Simulation summary

* RbV₃O₈ [P2₁/m, #11]: HSE06 calculated band-gap energy 3.46 eV
* Pt2AgAu9 [P4/mmm]: r2SCAN average Bader volume per Pt atom 17.3 Å3, average Bader volume per Ag atom 15.1 Å3, average Bader volume per Au atom 17.3 Å3
* Y₄CoCr₃O₁₂ [P1̄, #2]: r2SCAN+U conduction-band effective mass 3.50 m_e
* LaRu₂Al₂B [P4/mmm, #123]: r2SCAN wavelength at the reflectance minimum 700 nm, dip reflectance 41 %
* Y2BC2 [I4/mmm]: r2SCAN plasma frequency 4.05 eV, RMS Fermi velocity 4.37 ×10⁵ m/s, λ × ρ_0 15.3 ×10⁻¹⁶ Ω m², smallest intraband plasma frequency 2.87 eV, max. plasma freq. 5.71 eV, figure of merit ρλ along the optimal transport axis 8.96 ×10⁻¹⁶ Ω m²
* BaAuGa₂Sn [I4mm, #107]: r2SCAN DOS at E_F with SOC 0.40 per eV per atom
* Ba₅Zn₂In [I4/mcm, #140]: r2SCAN (remark: metallic, and in good metals electrons carry most of the heat) Pugh's ratio B/G 2.23, longitudinal sound velocity v_L 2.51 km s⁻¹, transverse sound velocity 1.33 km s⁻¹, Debye-averaged speed of sound 1.48 km s⁻¹, characteristic Debye temperature Θ 126 K, glass limit of κ_lat 0.24 W/m-K
* RbLuZnSe3 [Cmcm]: r2SCAN+rVV10 shifted to the HSE06 gap refractive index n along [100] at λ = 589 nm 2.47, refractive index n_b at 589 nm 2.33, real part of the refractive index for E ∥ c at 589 nm 2.48
* YTi2TaO8 [C2/m]: r2SCAN Pugh's ratio B/G 1.78, longitudinal sound velocity v_L 6.72 km s⁻¹, transverse sound velocity 3.81 km s⁻¹, Debye-averaged speed of sound 4.24 km s⁻¹, characteristic Debye temperature Θ 552 K, glass limit of κ_lat 1.5 W/m-K
* Mg₄In₄Ga [I4/mmm, #139]: r2SCAN spectral width of the indefinite-permittivity range 0.00 eV, interband ε_2 averaged over 800–2500 nm 85
* Rb₂Pd₃ZrS₆ [Fmmm, #69]: r2SCAN average Bader volume per Rb atom 28.5 Å3, average Bader volume per Pd atom 19.6 Å3, average Bader volume per Zr atom 12.5 Å3, average Bader volume per S atom 27.7 Å3
* Sr₄Fe₃MoO₁₂ [Im3̄m, #229]: r2SCAN+U shifted to the HSE06 gap coefficient of direct absorption for 589 nm light 19 per μm, maximum theoretical PV efficiency for a 0.5-micrometer-thick absorber (direct absorption only) 33.1 %
* KAcTeSe [R3m, #160]: r2SCAN+rVV10 shifted to the HSE06 gap direct absorption onset at α = 1 μm⁻¹ 3.10 eV, calculated energy difference ΔE (absorption onset minus band gap) 0.41 eV, direct absorption onset at α = 10 μm⁻¹ 3.29 eV, coefficient of direct absorption for 589 nm light 0.00 per μm, maximum theoretical PV efficiency for a 0.5-micrometer-thick absorber (direct absorption only) 2.9 %
* MnAu [P4/mmm, #123]: r2SCAN magnetic moment 0.00 μ_B/atom
* Pt3SnSb5 [P2/m]: r2SCAN average Bader volume per Pt atom 23.5 Å3, average Bader volume per Sn atom 22.1 Å3, average Bader volume per Sb atom 24.2 Å3
* Ti2NbRh2Al5 [P4/mbm]: r2SCAN electron occupation of the 3d subshell per titanium atom 2.7, centre of gravity of the occupied Ti 3d states with respect to the Fermi energy -2.07 eV, electron occupation of the 4d subshell per niobium atom 4.6, centre of gravity of the occupied Nb 4d states with respect to the Fermi energy -2.23 eV, electron occupation of the 4d subshell per rhodium atom 8.4, centre of gravity of the occupied Rh 4d states with respect to the Fermi energy -3.64 eV